Crystal; Space group; Method; Formation energy per atom [eV per atom]
HfTi3V2Si4Ge2; Pmm2; TM; -0.53
Mg2Hg2PbGe3As8; C2; GAM; 0.08
Ti3Ir2NiGa2Si; Amm2; r²SCAN+rVV10; -0.83
Sc2Sb2SeS5; Pm; r²SCAN+D3(BJ); -1.27